DFT results

| formula | symmetry | method | remark | result |
|---|---|---|---|---|
| Ca3Np2PuN6 | C2/m, #12 | DFT-r2SCAN | - | N(EF) 0.31 per eV per atom |
| Y5Rh15B4 | P4/mmm, #123 | DFT-r2SCAN | metallic, and in good metals electrons carry most of the heat | B/G ratio 2.29; longitudinal elastic wave velocity (vl) 5.64 km/s; S-wave velocity VS 2.96 km/s; average sound velocity 3.32 km/s; ΘD 402 K; minimum lattice thermal conductivity 1.1 W m-1 K-1 |
| Y3Al | Pmmn, #59 | DFT-r2SCAN | - | avg. Bader vol. (Y) 23.6 Å³; avg. Bader vol. (Al) 39.4 Å³ |
| Zn2AlAsO6 | C2/c, #15 | DFT-HSE06 | - | calculated bandgap 4.32 eV |
| Ag2Pb2NpO6 | C2/m, #12 | DFT-r2SCAN | - | net magnetization 0.053 T |
| Zr6In2S | Fm-3m, #225 | DFT-r2SCAN | - | Vzz at the Zr nucleus -11.3 ×10²¹ V/m²; EFG asymmetry parameter η at the Zr site 0.00; magnitude of e²qQ/h at the Zr site 48.3 MHz; highest zero-field quadrupole resonance frequency of the Zr nuclei 14.5 MHz; Vzz at the In nucleus 0.00 ×10²¹ V/m²; Vzz at the S nucleus 0.00 ×10²¹ V/m² |
| CsTl2TiBr6 | C2/m, #12 | r2SCAN+U+rVV10 | - | distance between the nearest titanium and bromine atoms 2.58 Å; distance between the nearest thallium and bromine atoms 3.17 Å; distance between the nearest cesium and bromine atoms 3.45 Å |
| Ag3CuIn4Te8 | P-4, #81 | r2SCAN+rVV10 | - | shear modulus of elasticity 15.2 GPa; E-modulus 41.1 GPa; Poisson's coefficient ν 0.35; crystal density 5.96 g cm⁻³; hydrostatic bulk modulus 46.4 GPa; universal anisotropy index A^U 0.89 |
| RbAtBr2 | R-3m, #166 | r2SCAN+rVV10 | - | Vzz at the Rb nucleus 2.98 ×10²¹ V/m²; EFG asymmetry parameter η at the Rb site 0.00; magnitude of e²qQ/h at the Rb site 9.63 MHz; highest zero-field quadrupole resonance frequency of the Rb nuclei 4.81 MHz; Vzz at the At nucleus 394 ×10²¹ V/m²; EFG asymmetry parameter η at the At site 0.00 |
| Zr6ZnIn5 | Cmmm | DFT-r2SCAN | - | N_4d(EF) of Zr in states/(eV·Zr atom) 1.03; N_3d(EF) of Zn in states/(eV·Zn atom) 0.016; N_5s(EF) of In in states/(eV·In atom) 0.017; N_5p(EF) of In in states/(eV·In atom) 0.23 |
| BiMg2O2(PO4) | Pnma, #62 | DFT-r2SCAN | - | convex hull distance ΔE_hull 0.0 meV per atom; cohesive energy of the solid 5.11 eV atom⁻¹; crystal density 5.20 g cm⁻³; formation enthalpy with spin-orbit coupling -2.453 eV atom⁻¹ |
| Ag8ZnAl4 | C2/m, #12 | DFT-r2SCAN | - | mean Bader charge on silver atoms -0.50 e; mean Bader charge on zinc atoms 0.10 e; mean Bader charge on aluminum atoms 0.97 e |